Computed values

Crystal; Symmetry; Case; Theory; Remark; Result
Ta2CN; Cmc21; (110) surface, 12.4 Å film; r2SCAN; -; workfunction 2.9 eV
TiPt2; Immm; (010) surface, 11.3 Å film; r2SCAN+SOC; -; density of states within about 0.2 eV of the Fermi energy 0.828 states/eV per atom
HfZr₂TiN₄; #187; -; optB88-vdW; -; density of states within about 0.2 eV of the Fermi energy 0.299 states/eV per atom
Mg₂Ag₃In(112̄0); #164; thickness t = 9.4 Å; HSE06; -; workfunction 4.1 eV
chalcopyrite silver aluminum selenide; -; Zr incorporated on the Al sublattice (ZrAl), 1 out of 10; r2SCAN; -; "net magnetic moment of the simulation cell (spin only) 1 μ_B; largest single-site spin moment (m_max) 0.605 μ_B"
RbSb; P212121; (001) surface, 12.7 Å film; r2SCAN; -; "mean nearest-neighbour distance 3.262 Å; vertical distance between the film's topmost and bottommost nuclei 11.57 Å; minimum distance between any two atoms 2.869 Å"
CoSeBr; P-1; P substituting for Se, 1 in 12; r2SCAN; -; "net magnetic moment of the simulation cell (spin only) 1 μ_B; largest single-site spin moment (m_max) 0.458 μ_B"
Nb₄Pt; #69; -; WC; -; density of states within about 0.2 eV of the Fermi energy 1.065 states/eV per atom
VNi₂Al; #123; neutral Al on the Ni site (Al_{Ni}), simulation box of 32 atoms; PBEsol; -; density of states within about 0.4 eV of the Fermi energy 0.875 states/eV per atom
BaMg₂P₂; #139; neutral Ba vacancy (VBa), 45-atom host supercell, chemical potentials taken from the elemental phases; r2SCAN+SOC; -; ΔEf 5.1 eV
RhIn₂(110); #225; thickness t = 11.1 Å; PBEsol; -; γ_surf 1.1 J/m2
gahnite (zinc aluminate); -; -; RS-DDH; -; "calculated widest gap in the density of states around EF 7.284 eV; calculated HOMO-LUMO gap 7.284 eV"
PdCuGaO₄; #74; neutral Ga vacancy (VGa), simulation box of 28 atoms; PBEsol; -; "net magnetic moment of the simulation cell (spin only) 3 μ_B; largest single-site spin moment (m_max) 0.409 μ_B"
WAs2; Cmc21; (110) surface, 12.6 Å film; vdW-DF2; -; workfunction 4.2 eV
La2Cu2GeSn; P-6m2; neutral La vacancy, 24-atom cell, from the pure elements; LDA; doubtful: it includes the strain energy of another functional's geometry; ΔEf 4.3 eV
Zr₅Sb₃Se; #193; Bi incorporated on the Sb sublattice (BiSb), 1 out of 12; PBEsol; -; density of states within about 0.4 eV of the Fermi energy 0.581 states/eV per atom